{"formula": "Na2Pd3In", "sg": "R-3m", "xc": "r²SCAN, Reuss's bound at 300 K", "Reuss bulk modulus at 300 K by r2SCAN [GPa]": 71.9}
{"formula": "BaAu4Cd2", "sg": "I4/mmm", "xc": "r²SCAN, Reuss's bound at 300 K", "Reuss bulk modulus at 300 K by r2SCAN [GPa]": 69.4}
{"formula": "SmTeBr", "sg": "Pnma", "xc": "r²SCAN, Reuss's bound at 300 K", "Reuss bulk modulus at 300 K by r2SCAN [GPa]": 55.9}
{"formula": "half-Heusler MgNiSb", "xc": "r²SCAN, Reuss's bound at 300 K", "Reuss bulk modulus at 300 K by r2SCAN [GPa]": 87.2}
{"formula": "Cs2NbSbO6", "sg": "P21/m", "xc": "r²SCAN, Reuss's bound at 300 K", "Reuss bulk modulus at 300 K by r2SCAN [GPa]": 30.2}
{"formula": "Na2Sr2PbO5", "sg": "C2", "xc": "r²SCAN, Reuss's bound at 300 K", "Reuss bulk modulus at 300 K by r2SCAN [GPa]": 78.3}
{"formula": "Na24BeTe7F12", "sg": "P3m1", "xc": "r²SCAN, Reuss's bound at 300 K", "Reuss bulk modulus at 300 K by r2SCAN [GPa]": 29.9}